| Formula | Space group | System | Method | Remark | Harmonic wavenumber [cm-1] | Harmonic wavenumber (¹³C in place of ¹²C at the defect's C) [cm-1] |
|---|---|---|---|---|---|---|
| α-quartz SiO2 | P3221 | C on Si's site next to Ge on Si's site, charge 0, C1 symmetry, local vibrational mode: the 5th highest of 5, in a phonon gap | r2SCAN meta-GGA | its lab check passed, but had no case like this; may lie within the host's longitudinal optical band | 908 | 901 |